First-principles data

At the r2SCAN+rVV10//rev-vdW-DF2 level, the N(CH3)3 adlayer on the Al-terminated Ni2Al3(10-11) surface (surface cell area 1.21 nm²) (remark: not checked against measurements) shows a mean adsorption energy (per adsorbate, negative for favorable adsorption) at a surface density of 0.8 nm⁻² of -1.20 eV, a mean adsorption energy (per adsorbate, negative for favorable adsorption) at a surface density of 1.7 nm⁻² of -1.12 eV and a mean adsorption energy (per adsorbate, negative for favorable adsorption) at a surface density of 2.5 nm⁻² of -1.06 eV.
At the r²SCAN level, wurtzite AlN co-doped with Mg (16.7% of cation sites) and Ge (16.7% of cation sites) (fully relaxed, single Al32Mg8Ge8N48 SQS) (remark: the same calculation in r2SCAN+rVV10 missed its lab check) shows an ion-clamped dielectric constant perpendicular to c of 4.43 and a high-frequency dielectric constant parallel to the c axis of 4.61.
At the optB88-vdW//r2SCAN+rVV10 level, the reaction WCl5 → WCl4* + Cl* at a full inhibitor layer of butanethiol (bound by BuSH → C4H9S* + ½ H2; 5.6 per nm²) on TiN (100), bare (1.78 nm² supercell) (remark: not checked against measurements; other bonds change too; the inhibitors move aside, over an unknown barrier; the reference layer relaxed to a lower form) shows a reaction energy before product desorption, relative to the separated reactants of 0.91 eV.
At the PBEsol on rescaled r2SCAN geometries level, a freestanding 1.14-nm-thick (110)-oriented thin film of nickel disilicide (NiSi2) (space group Fm-3m, cubic) (6 atomic layers thick, [1-10] transport direction, T = 300 K) (remark: not checked against measurements) shows a width-normalised ballistic conductance for a chemical potential shift of -0.2 eV of 6.20 G₀/nm, a width-normalised ballistic conductance for a chemical potential shift of -0.1 eV of 5.81 G₀/nm, a width-normalised ballistic conductance for a chemical potential shift of +0.1 eV of 5.82 G₀/nm and a width-normalised ballistic conductance for a chemical potential shift of +0.2 eV of 7.16 G₀/nm.
At the LC-ωPBE-D3(BJ)/SMD//B3LYP-D4 level, the TaO(OH)2-OTaO(OH)2 + HF2⁻ + NH4⁺ reaction (aqueous, Ta-O cleavage, Ta2O5 cluster model) (extra explicit H2O: 3, etchant: 1 mol/L, preassociated, pathway: metal binds incoming ligand first) (remark: this method missed its lab check; includes the metal's uptake of water; the metal may hold too few waters; forms with a further bridge, which can be much lower, were left out) shows a G(reactant complex) − G(separated reactants) at 25 °C of -47.1 kJ/mol, an activation free energy from the separated reactants to the first transition state (Ta–F bond formation) at 25 °C of -39.3 kJ/mol, a relative free energy ΔG of IM1 at 25 °C (bond still intact, new ligand other than water at the metal centre, separated reactants taken as zero) of -108.5 kJ/mol, a G_rel(TS2) at 25 °C (Ta–F bond making, isolated reactants = 0) of -86.7 kJ/mol, a relative free energy of the bond-intact second intermediate bearing a new non-aqua ligand on the metal (25 °C, sum of isolated reactants set to zero) of -158.5 kJ/mol and a free energy at 25 °C of the third activated complex (3 hydrogen transfers) with the separated reactants taken as zero of -102.9 kJ/mol.
According to HSE06-D3(BJ)//r2SCAN+rVV10, the reaction Al(CO)* + CO(g) → Al(CO)2* at the added Al atom (originally bonded to 5 F) on α-AlF3(01-12) with one added AlF3 unit (1.92 nm² cell) (remark: not checked against measurements; a state may be metastable) has a reaction energy of the ligand's uptake of -0.04 eV.
At the LAK on r2SCAN geometries level, an O atom (bonded to 1 Ga and 2 Zn; 3.92 Å from the defect) at interstitial H (charge -1; as H on metal; nearest metals Ga at 1.6 Å, Ga at 2.0 Å, In at 2.6 Å, Zn at 3.5 Å and Zn at 3.5 Å) in a-InGaZnO4 model prepared by cooling at 270 K/ps (remark: such values missed their lab check; a learned potential made the glass; usually not the lowest form at this charge) shows an oxygen-17 quadrupolar coupling C_Q of 4.47 MHz.
At the PBE0-D3(BJ)/SMD//B3LYP-D4 level, the process HF + Si(OH)(NH2)3 → NH3 + SiF(OH)(NH2)2 in the aqueous phase (1 mol dm⁻³ in pure water, undissociated forms, no explicit solvent) (remark: checked against only a few measurements; the continuum hydrates HF too weakly) shows a ΔG_rxn at 25 °C of -89.7 kJ/mol.